Relaxed structures from a DFT study of a free-standing 1.08 nm thick (0001) film of Os (P63/mmc); 5 atomic layers, with 7.7 F atoms/nm² adsorbed in an ordered layer on the top face

They can include metastable forms, forms that only their symmetry keeps from distorting, and reference structures, such as a clean host or a free molecule. Many lattices were held, and may come from another functional.

A film (1 F and 10 Os atoms), relaxed in PBEsol:
11
Lattice="4.1108 2.3734 0 -1.3703 2.3734 0 0 0 23.6" pbc="T T F"
Os 0.013 3.155 7.529
Os 2.745 3.155 7.528
Os 0.007 1.572 9.586
Os 1.379 3.947 9.588
Os 0.013 3.16 11.761
Os 2.749 3.152 11.758
Os 0.011 1.578 13.926
Os 1.378 3.928 13.964
Os 1.293 0.772 15.985
Os 2.785 3.136 15.978
F 0.243 0.557 17.748

A film (1 F and 10 Os atoms), relaxed in PBEsol:
11
Lattice="4.1108 2.3734 0 -1.3703 2.3734 0 0 0 23.6" pbc="T T F"
Os -0.103 3.104 7.468
Os 2.606 3.086 7.478
Os -0.118 1.514 9.537
Os 1.25 3.886 9.531
Os -0.118 3.096 11.699
Os 2.622 3.096 11.713
Os -0.108 1.52 13.891
Os 1.243 3.882 13.885
Os 2.634 3.103 15.917
Os -0.121 3.094 15.963
F -0.141 3.083 17.887

A film (1 F and 10 Os atoms), relaxed in r2SCAN:
11
Lattice="4.1108 2.3734 0 -1.3703 2.3734 0 0 0 23.6" pbc="T T F"
Os -0.103 3.105 7.452
Os 2.606 3.086 7.458
Os -0.12 1.513 9.524
Os 1.252 3.887 9.513
Os -0.119 3.095 11.697
Os 2.619 3.094 11.713
Os -0.108 1.52 13.901
Os 1.243 3.882 13.895
Os 2.634 3.102 15.932
Os -0.119 3.095 15.977
F -0.139 3.084 17.906

A film (1 F and 10 Os atoms), relaxed in PBEsol:
11
Lattice="4.1108 2.3734 0 -1.3703 2.3734 0 0 0 23.6" pbc="T T F"
Os 0.052 3.131 7.511
Os 2.789 3.133 7.513
Os 0.05 1.549 9.573
Os 1.419 3.922 9.57
Os 0.046 3.134 11.741
Os 2.796 3.134 11.746
Os 0.03 1.562 13.946
Os 1.422 3.921 13.909
Os 2.747 3.062 15.967
Os 0.05 3.19 15.965
F 2.015 2.132 17.713

A film (1 F and 10 Os atoms), relaxed in r2SCAN:
11
Lattice="4.1108 2.3734 0 -1.3703 2.3734 0 0 0 23.6" pbc="T T F"
Os 0.06 3.135 7.491
Os 2.784 3.132 7.494
Os 0.05 1.549 9.558
Os 1.42 3.924 9.552
Os 0.046 3.133 11.739
Os 2.793 3.131 11.744
Os 1.42 3.92 13.918
Os 0.029 1.557 13.955
Os 2.739 3.061 15.985
Os 0.049 3.178 15.978
F 2.024 2.15 17.741
